First-principles data

formula & symmetry & system & functional & remark & result \\
\hline
GaN & - & ($\mathrm{N_{i}}$ + $\mathrm{N_{i}}$) complex & DFT-HSE06 & - & association energy (energy released on pairing) for ($\mathrm{N_{i}}$–$\mathrm{N_{i}}$)$^{••}$ formed from $\mathrm{N_{i}}^{•}$ + $\mathrm{N_{i}}^{•}$ 1.76 eV; association energy (energy released on pairing) for ($\mathrm{N_{i}}$–$\mathrm{N_{i}}$)$^{•}$ formed from $\mathrm{N_{i}}^{×}$ + $\mathrm{N_{i}}^{•}$ 1.97 eV; association energy (energy released on pairing) for ($\mathrm{N_{i}}$–$\mathrm{N_{i}}$)$^{×}$ formed from $\mathrm{N_{i}}^{×}$ + $\mathrm{N_{i}}^{×}$ 1.65 eV \\
monoclinic ordered Hf$_{0.5}$Zr$_{0.5}$O$_{2}$ & Pc & ($\mathrm{Sr_{Hf}}$ + $\mathrm{La_{Zr}}$) complex, compositionally ordered alloy & PBE0 & the host may rearrange around La_Zr–Sr_Hf(+1); the host may rearrange around Sr_Hf(+1) & association energy (energy released on pairing) for ($\mathrm{La_{Zr}}$–$\mathrm{Sr_{Hf}}$)$^{•}$ formed from $\mathrm{La_{Zr}}^{×}$ + $\mathrm{Sr_{Hf}}^{•}$ 0.30 eV \\
β-Ga$_{2}$O$_{3}$ & - & ($\mathrm{N_{O}}$ + $\mathrm{Ca_{Ga}}$) complex & DFT-HSE06 & - & association energy (energy released on pairing) for ($\mathrm{Ca_{Ga}}$–$\mathrm{N_{O}}$)$^{•••}$ formed from $\mathrm{Ca_{Ga}}$′ + $\mathrm{N_{O}}^{••••}$ 1.55 eV; association energy (energy released on pairing) for ($\mathrm{Ca_{Ga}}$–$\mathrm{N_{O}}$)′ formed from $\mathrm{Ca_{Ga}}$′ + $\mathrm{N_{O}}^{×}$ -0.52 eV; association energy (energy released on pairing) for ($\mathrm{Ca_{Ga}}$–$\mathrm{N_{O}}$)′′ formed from $\mathrm{Ca_{Ga}}$′ + $\mathrm{N_{O}}$′ -0.98 eV \\
θ-Al2O3 & C2/m & F on O's site next to N on O's site & DFT-HSE06 & - & association energy (energy released on pairing) for ($\mathrm{F_{O}}$–$\mathrm{N_{O}}$)$^{••}$ formed from $\mathrm{F_{O}}^{•}$ + $\mathrm{N_{O}}^{•}$ -0.48 eV; association energy (energy released on pairing) for ($\mathrm{F_{O}}$–$\mathrm{N_{O}}$)$^{•}$ formed from $\mathrm{F_{O}}^{•}$ + $\mathrm{N_{O}}^{×}$ 0.06 eV; association energy (energy released on pairing) for ($\mathrm{F_{O}}$–$\mathrm{N_{O}}$)$^{×}$ formed from $\mathrm{F_{O}}^{•}$ + $\mathrm{N_{O}}$′ 0.88 eV; association energy (energy released on pairing) for ($\mathrm{F_{O}}$–$\mathrm{N_{O}}$)′′ formed from $\mathrm{F_{O}}$′ + $\mathrm{N_{O}}$′ 0.11 eV \\